First-principles data

NbTa2 (I4/mmm) by r2SCAN => reflectance at 450 nm 46 %, reflectance at 550 nm 41 %, reflectance at 633 nm 50 %, reflectance at 650 nm 55 %
Ti2AlSn3 (Amm2) by r2SCAN => reflectance at 450 nm 51 %, reflectance at 550 nm 52 %, reflectance at 633 nm 51 %, reflectance at 650 nm 51 %
Sr3AlGe3 (C2/m) by r2SCAN => reflectance at 450 nm 45 %, reflectance at 550 nm 45 %, reflectance at 633 nm 44 %, reflectance at 650 nm 43 %
FeCrVNb (F-43m) by r2SCAN => reflectance at 450 nm 52 %, reflectance at 550 nm 56 %, reflectance at 633 nm 58 %, reflectance at 650 nm 58 %